DFT results

NH* on tetragonal MoSi₂(110) (Mo/Si termination); rev-vdW-DF2 (remark: this method missed its lab check); formation energy relative to NH₃(g) and H₂(g) -0.90 eV
V_O near the a-Al₂O₃/a-InGaZn₄O₇ interface, 4.1 Å from interface 1 in a-Al₂O₃, coordinated by 3 Al, EF at the a-InGaZn₄O₇ VBM, chemical potential referenced to O₂ molecules; r2SCAN meta-GGA (remark: one site in one model; not converged with the cell's size; not checked against measurements); ΔEf, charge state 0 6.00 eV
Rh(CH3)(CO)2 adsorbed on Rh(111); rev-vdW-DF2 (remark: this method missed its lab check); E_f (vs. Rh(s), CH₄(g), H₂O(g), H₂(g)) 2.99 eV
Cl on O's site in amorphous InGaZnO4, at an O site originally bonded to Ga at 1.86 Å, Zn at 1.97 Å, In at 2.21 Å, Fermi level at the conduction band minimum, against ½Cl2 and ½O2; HISS (remark: a learned potential made the glass; not checked against measurements; one site in one model; includes a lasting rearrangement of the glass); ΔEf (charge -1) 3.77 eV
MoN adsorbed on Mo(111); rev-vdW-DF2 (remark: this method missed its lab check); reaction energy of formation from solid molybdenum, gaseous NH₃ and gaseous H₂ -0.21 eV
cyclo[C(C(C)(CH₂))CHCHC(CO)CHCH] adsorbate on the (101̄1) surface of ruthenium; optB88-vdW//rev-vdW-DF2 (remark: the same calculation in rev-vdW-DF2 missed its lab check); formation energy referenced to gas-phase CH₄, H₂O and H₂ 8.16 eV
Ti(cyclo[CCHCHCHCH])(CH3)2Cp adsorbed on N/Ti-terminated TiN(100); rev-vdW-DF2 (remark: this method missed its lab check); reaction energy of formation from solid titanium, gaseous CH₄ and gaseous H₂ 10.70 eV
V_O near the a-Hf₀.₅Zr₀.₅O₂/a-SiO₂ interface, 0.3 Å deep in a-Hf₀.₅Zr₀.₅O₂ from interface 1, bonded to 1 Si and 1 Zr, for EF at the valence band edge of a-Hf₀.₅Zr₀.₅O₂ and O₂ molecules as the reservoir; r2SCAN meta-GGA (remark: one site in one model; a lower structure may be missing; not checked against measurements); ΔEf, charge state +2 0.66 eV